PBEsol predicts that Au1 Cd5 Ga4 (R-3m) has a C33 of 61.85 GPa, a C44 of 9.80 GPa, a ν_H of 0.406, a speed of sound (longitudinal, polycrystalline) of 2.971 km/s, a transverse elastic wave velocity in the polycrystal of 1.183 km/s and an elastic Debye temperature θ_D of 148.5 K.
PBEsol+SOC gives CoNiAgAl3 (I4/mmm) (I4/mmm order with 80% unlike pairs) (remark: doubtful: it includes the strain energy of another functional's geometry) a configurational energy relative to the ordered I4/mmm structure containing 100% unlike pairs of -5.150 meV per atom.
PBEsol+DMFT predicts that Co1 La1 Zn3 (Pm-3m) (at 10 GPa) has a max. long-lived d moment (PM state) of 0.225 μ_B, a largest instantaneous d-shell moment m_inst of 1.292 μ_B and an effective mass enhancement of 1.236.
r2SCAN+rVV10 gives Pt2 S4 Se2 Sn1 (P3m1) a median optical transition energy E_med of 3.040 eV.
PBEsol gives Au1 Cu2 Ni3 Sn2 (Amm2) a formation energy from the elements of -0.09 eV/atom.
r2SCAN+rVV10 gives Cu2 Se3 (Cmcm) (+2.4% biaxial strain in the (010) plane) a maximum first-shell Cu–neighbour separation r_max of 2.704 Å and an out-of-plane strain normal to (010) of -2.779 %.
optPBE-vdW gives Lu2 O7 Si2 (Fd-3m) a hole effective mass (harmonic mean over directions) of 1.354 mₑ.
HSE06 gives cubic Ag3PO4 (+1.6% uniaxial strain along [001]) a crystallographic density D_x of 6.226 g/cm3, an avg. NN distance r_NN of 1.860 Å, a min. O–1NN distance of 1.546 Å, a maximum first-shell O–neighbour separation r_max of 1.546 Å and a mean lateral strain ε_lat of -0.600 %. In the lab, unstrained Ag3PO4 (P-43n) shows a density of 6.37 g/cm³.
PBEsol predicts that Pt1 Rh4 Ti5 (P4/mmm) has a bulk elastic modulus of 208 GPa.
PBEsol+D3(BJ) gives O3 Sr2 Zn1 (P-3m1) an average volume per atom of 13.8 Å3/atom.
r²SCAN gives CsKI2O6 (Pm) (-0.75% biaxial strain in the (001) plane) an average volume per atom of 18.9 Å3/atom.
rev-vdW-DF2 predicts that CuSbSeTe (R-3m) has a formation energy from the elements of -0.10 eV/atom.